Calculated properties

gaseous Nb(NtBu)(NEt2)⁻, doublet, anion of: (tert-butylimido)(diethylamido)niobium | ωB97X-D3(BJ) (remark: a ground state's spin is unsure) | shortest centre–ligand Nb–N bond distance 1.781 angstrom | maximum Nb–N distance (central atom to ligand) 2.055 angstrom | N–Nb–N angle 131 degrees
α-cristobalite SiO2(101) slab terminated by single silanols at a coverage of 4.9 nm⁻², reaction O-H* + HfCl4 → O-HfCl3* + HCl, in-plane cell area 1.63 nm² | rev-vdW-DF2//r²SCAN+rVV10 (remark: r2SCAN+rVV10 missed its lab check on barriers; a higher saddle may lie on the way) | activation energy from the adsorbed state 0.30 eV | transition-state energy relative to the separated reactants -0.62 eV
gaseous Fe(Me-amd)3, Me-amd: N,N'-dimethylacetamidinato | PBE0-D3(BJ) (remark: a ground state's spin is unsure) | dipole moment 0.04 D | ε_HOMO -5.18 eV | calculated frontier orbital energy gap 3.88 eV | ZPE correction to the electronic energy 1026.5 kJ mol⁻¹ | molar entropy under standard conditions of pressure, 298 K 778 J/(mol K) | harmonic ν̃ of the most intense IR band 1607 cm^-1
O at the Σ13 (320) symmetric tilt grain boundary about [001] in fcc Cu, solute concentration at the boundary of 1 atom/0.69 nm² | DFT (r2SCAN) (remark: not checked against measurements) | free-surface segregation energy from an interstitial site in bulk Cu (negative if bound), solute left where the cleavage finds it -1.74 eV
baddeleyite-type hafnium oxide, P_Hf, total spin moment of 1 μB in the 0 charge state and 0 μB in the -1 charge state | hybrid DFT (HSE06) (remark: one charge is never the lowest (negative U); the host also self-traps holes; such barriers missed their lab check, and real ones can be far lower) | classical hole-capture energy barrier from the crossing of the configuration-coordinate curves, initial charge -1 0.57 eV | Marcus activation energy for hole capture by the defect in charge state -1 0.35 eV
a-In–Ga–Zn–O with cation ratio In:Ga:Zn = 1:1:4, Zn atom (bonded to 5 O; to 4 O without the defect; 2.63 Å from the defect) at interstitial H (charge +1; as a hydroxyl; nearest metals Ga at 2.5 Å, Zn at 2.5 Å, Zn at 2.5 Å, Zn at 2.6 Å and Zn at 2.9 Å) | HSE06 on r²SCAN geometries (remark: such values missed their lab check; a learned potential made the glass) | electric quadrupole interaction constant C_Q(⁶⁷Zn) 19.1 MHz
clean Al(111) surface, Si atom (in ClH2Si; bonded to 2 H and Cl, and to Al of the surface) of reacted SiH2Cl2 (split into ClH2Si (on Al) and Cl (on Al)), areal coverage of 0.91 per square nanometer | RPBE ΔSCF on r²SCAN+rVV10 geometries (remark: not checked against measurements; other products may be lower) | chemical shift of the silicon 2p3/2 binding energy relative to Si with 2 H and 2 Cl neighbours in SiH2Cl2 vapour, with the surface's pre-adsorption work function added -4.39 eV
wet-etch step in which HBr in water breaks the Ga-N bond of the GaN cluster model Ga(OH)2(H2O)-NHGa(OH)2(H2O), 3 additional explicit water molecules, 1 M preassociated etchant, incoming ligand binds to the metal first | LC-ωPBE-D3(BJ)/SMD//B3LYP-D4 (remark: this method missed its lab check; the metal has fewer neighbors than in many solids, so may react far more easily than its film; the metal may hold too few waters; ωB97M-V's barriers on metals are below measured ones; forms with a further bridge, which can be much lower, were left out) | activation free energy at 25 °C (largest rise from the reactants or any earlier minimum) 65.2 kJ mol⁻¹ | log10 of the reaction rate per bond in 1/s from the Eyring equation at 25 °C with the preassociated etchant complex at 1 M 1.4
[TiF2(OH)3(H2O)]⁻ dissolved in water, dist. oct., spin mult. 1 | ωB97M-V/SMD//B3LYP-D4 with no outer waters | IAO-derived charge on the titanium atom 1.54 e | average IAO charge per F ligand -0.61 e | ⟨q_IAO⟩ of the OH ligands -0.47 e | net charge of the inner-sphere water molecule in the intrinsic atomic orbital basis 0.09 e | highest IAO charge on any H atom 0.420 e
clean Mo(110) surface, reaction Hf(NMe2)4 → C8H23HfN4* + H* (by C-H scission; Hf(NMe2)4 = tetrakis(dimethylamido)hafnium) at a full inhibitor layer of bis(dimethylamino)dimethylsilane (bound by SiMe2(NMe2)2 → SiC6H17N2* + ½ H2; 2.0 per nm²), less one molecule per cell,, in-plane cell area 1.54 nm² | rev-vdW-DF2//r²SCAN+rVV10 (remark: not checked against measurements; an unconfirmed saddle; the inhibitors move aside, over an unknown barrier) | transition-state energy relative to the separated reactants -0.44 eV | activation energy from the adsorbed state 0.60 eV | ETS(inhibited) − ETS(uninhibited), each at its best site 2.38 eV
wurtzite AlN doped with La (25% of all cation sites), with the dopants restricted to alternating c-planes, σ = 0, Al36La12N48 supercell | DFT (LDA) (remark: the same calculation in r2SCAN+rVV10 missed its lab check) | thickness-mode electromechanical coupling coefficient kt² 2.7 %
amorphous In-Ga-Zn oxide (In:Ga:Zn = 2:3:1), Ga atom (neighbours O at 1.83, 1.85 and 1.93 Å; nearest metal Ga at 2.89 Å; 1.81 Å from the defect) with the most spin in its sphere at an O vacancy holding one H (charge 0; as H on metal; the missing O was bonded to 1 In and 2 Ga; nearest metals Ga at 1.8 Å, Ga at 1.9 Å, In at 2.2 Å, Ga at 3.5 Å and Ga at 3.8 Å) | HSE06 on r²SCAN geometries (remark: not checked against measurements; a learned potential made the glass; this method's Ga and In couplings were 30 to 70% too small in two measured radicals; the isotropic part lacks core polarization; this form is never the stable one in HSE06) | Fermi contact term of the ⁶⁹Ga nucleus 1474 MHz | principal hyperfine parameter Aii(⁶⁹Ga), smallest by absolute value 1412 MHz | ⁶⁹Ga hyperfine principal value (intermediate in magnitude) 1414 MHz | gallium-69 principal hyperfine parameter A of largest magnitude 1598 MHz